PET-MAD-S 1.6+D3(BJ) (machine-learned potential) predicts that Cd$_4$Zn$_4$Te$_3$S$_5$ (Cm, no. 8) has a transverse speed of sound in a polycrystal of 1.947 km/s and an elastic Debye temperature of 222.2 K.
hybrid DFT (HSE06) predicts that an isolated sheet of Ge$_4$SSe$_2$Te (Pm, no. 6) (2 layers) (remark: doubtful) has an electron affinity of 3.29 eV.
PBEsol+DMFT predicts that the (100) surface of CoNiCu (P4/nmm) (3.7 Å film) has a theoretical band gap of 0.00 eV.
r²SCAN+SOC predicts that an Y$_{Sc}$ center in Sc$_2$Pd$_8$Te (P4/mmm, no. 123) (1 in 6) (remark: doubtful: it includes the strain energy of another functional's geometry) has a substitution energy of 0.08 eV.
DFT (r2SCAN) gives MnCo$_4$Pd (P2/m, no. 10) a density of states within about 0.4 eV of the Fermi level of 0.686 states/eV per atom, a spin polarisation near the Fermi level of -59.10 % and a largest spin moment on one atom of 3.772 μB.
HISS gives a Ni$_{Pt}$ center in Y$_3$Pt$_2$AuZn$_3$ (P31m, no. 157) (1 in 6) a density of states within about 0.4 eV of the Fermi level of 0.540 states/eV per atom.
MVS gives a neutral Br vacancy in BaH2O7Br2 (C2/c) (24-atom cell) a theoretical gap between filled and empty levels of 1.626 eV.
DFT (PBEsol) gives Hf$_3$ZrO$_2$ (C2/m, no. 12) a bulk modulus of 180 GPa.
hybrid DFT (HSE06) predicts that Ir substituting for Li in ilmenite-type LiNbO3 (R-3) (1 in 8) (remark: doubtful: it includes the strain energy of another functional's geometry) has a substitution energy of 7.45 eV.
PET-OMat-S (machine-learned potential) predicts that CsScGeBr$_6$ (P312, no. 149) (remark: without LO-TO splitting) has a highest zone-center phonon of 241 cm⁻¹.
DFT (r2SCAN) predicts that ScNi4Au (F-43m) has a volume of 12.8 Å³ per atom.
DFT (LDA) predicts that a N$_{S}$ center (site 5 of 6) in Cd$_3$HgZn$_2$S$_6$ (P3m1, no. 156) (1 in 18) (remark: doubtful: it includes the strain energy of another functional's geometry) has a substitution energy of 3.29 eV.
DFT (PBEsol) predicts that a V$_{Ag}^{0}$ center in Ag$_2$ZnSiTe$_4$ (I$\bar{4}$2m, no. 121) (32-atom cell, from the pure elements) has a formation energy of 0.20 eV.
DFT (PBEsol) gives the (110) surface of Ru2IrCuAl2 (P4/mmm) (8.4 Å film) a density of states within about 0.2 eV of the Fermi level of 1.004 states/eV per atom.
DFT (r2SCAN) predicts that the NbPtSi(110) surface (Pnma, no. 62) (4.9 Å film) has a surface energy of 2.18 J/m².
DFT (PBEsol) gives the TaNb$_2$As(100) surface (I$\bar{4}$, no. 82) (10.3 Å film) a work function of 3.94 eV.